Computed values

| Compound | Symmetry | Theory | Volume [Å³/atom] |
|---|---|---|---|
| hexagonal VSe2 | P6_3/mmc | rev-vdW-DF2 | 20 |
| fergusonite SmNbO4 | - | r2SCAN+rVV10 | 13 |